Calculated properties

Nb6OsPd [Pm-3]; r2SCAN; density: 10.32 g/cm³; energy above competing phases: 14 meV/atom; cohesive energy: 6.59 eV/atom; states at Fermi level: 0.69 per eV per atom
rubidium manganate (001) [Pnma]; r2SCAN (remark: on (001), next to O); energy of H2's fragments side by side in r2SCAN: -0.98 eV
Cd8Hg3GeS12 [P1]; HSEsol; net magnetic moment: 0.0 μB/atom
palladium platinum fluoride (PdPtF6) [R-3]; r2SCAN0; formation energy: -1.7 eV/atom
dysprosium molybdenum oxide (Dy5Mo2O12) [C2/m]; r2SCAN (remark: 4f moments left out; the magnetic order is undecided); largest atomic moment: 0.20 μB; magnetisation: 0.05 T; lead of parallel spins over the best other order: 0.0 meV per magnetic atom
Ba2LuNbO6 [Fm-3m]; r2SCAN; density: 7.19 g/cm³; energy above competing phases: -85 meV/atom; cohesive energy: 6.60 eV/atom
MoSi2-type CuHf2 (105); r2SCAN; work function: 3.9 eV
mercury beryllium telluride (Hg3BeTe4) [I-42m]; r2SCAN+rVV10; volume: 31 Å³/atom
cubic Ti3Zn2O8; HSE06 (on a learned potential's structures, which DFT didn't relax again where its forces were small, with any size correction from that potential's own relaxations, and in HSE06's lattice) (remark: here with no correction for the supercell's size); migration barrier for O by vacancies along the easiest path, by HSE06: 0.82 eV
Ag24AsP7Se32 [Cm]; r2SCANh; calculated band gap: 1.4 eV
tantalum gallium silicide (Ta3GaSi) [Pmc2_1], (121) facet, slab: large; r2SCAN; adsorption energy of H by r2SCAN: -1.23 eV; adsorption energy of OH by r2SCAN: -2.197 eV; adsorption energy of H less that of OH by r2SCAN: 0.97 eV
niobium indium tin sulfide (NbIn31Sn16S16) [P1], no spin; r2SCAN+rVV10; volume: 30 Å³/atom
SrRhPb intermetallic [C2/m], (100) facet; r2SCAN; work function: 3.2 eV
rock-salt indium monoselenide [Fm-3m]; r2SCAN; density: 6.39 g/cm³; energy above competing phases: 134 meV/atom; cohesive energy: 3.01 eV/atom; states at Fermi level: 0.51 per eV per atom; vs measured: InSe (phase not stated): density 5.55 g/cm³
FeNiPt2 intermetallic [P4/mmm]; r2SCAN; net magnetic moment: 1.3 μB/atom
calcium lead germanide (Ca2PbGe2) [P4/mbm], (100) facet; r2SCAN; work function: 3.0 eV
praseodymium arsenate [I4_1/a]; HSE06 (remark: 4f levels left out); calculated least direct gap: 6.20 eV; calculated band gap with spin-orbit coupling: 6.19 eV
ZrCoBi [F-43m], (110) surface, no spin; r2SCAN; surface energy: 1.6 J/m2
SrMg8Hg16Cd7S32 [I-42m]; HSEsol; calculated band gap: 1.7 eV
CuPt-ordered Ga0.5Al0.5As (11-20); the study of adsorption in HSE06+D4 (starting from r2SCAN's structures); adsorption energy of CO by HSE06+D4: -0.69 eV; adsorption energy of NH3 by HSE06+D4: -1.74 eV; adsorption energy of CO less that of NH3 by HSE06+D4: 1.05 eV
tusionite (MnSnB2O6), Vac_O^0, O-rich; r2SCAN+U; formation energy: 5.6 eV
Sc2S3-type lutetium(III) selenide (102); r2SCAN; surface energy: 0.6 J/m2
SrPbGeO4 [P212121]; a search for surface states (r2SCAN); calculated gap at the face: 3.57 eV
silver bismuth sulfide (AgBiS) [Pnma], (101) facet; r2SCAN; surface energy: 0.3 J/m2
erbium magnesium selenide (Er2MgSe4) [Fd-3m], (100) facet; r2SCAN+rVV10 (remark: may be polar); surface energy: 0.9 J/m2
barium zirconium oxide (Ba2Zr7O16) [R-3]; r2SCAN; elongation of the equilibrium shape: 1.45; flatness of the equilibrium shape: 1; share of the equilibrium shape on its main form of face: 88 %; mean surface energy of the equilibrium shape: 0.89 J/m²; formation energy of a 5 nm particle: -3.542 eV per atom; sphericity of the equilibrium shape: 0.822
Ru5Rh7 intermetallic [Cmmm]; r2SCAN; density: 12.45 g/cm³; energy above competing phases: 37 meV/atom; cohesive energy: 5.77 eV/atom; states at Fermi level: 0.91 per eV per atom
HgNa2SiTe4 [C2]; r2SCAN+rVV10; shear modulus: 10 GPa; Young's modulus: 25 GPa
Cu2ZnGeTeSe3 [Cm], (100) surface; r2SCAN+rVV10; surface energy: 0.6 J/m2
MgAl2Se2S2 [R-3m], Ca on Al's site; the study of a defect in DD-RSH-CAM (with r2SCAN+rVV10's lattice and size correction); defect's donor level by DD-RSH-CAM, below the conduction-band bottom: 2.77 eV; defect's acceptor level by DD-RSH-CAM, above the valence-band top: 1.22 eV; defect's deepest level by DD-RSH-CAM, from the nearer band edge: 1.22 eV
yttrium rhenium silicide (Y2Re3Si5) [P4/mnc]; r2SCAN; mean energy of a set of vacancies: 2.10 eV
ordered ZnSnSb1.5P0.5 [C2], compare: elements; PBEsol; volume in PBEsol: 28.56 Å³ per atom; formation energy in PBEsol: -0.038 eV per atom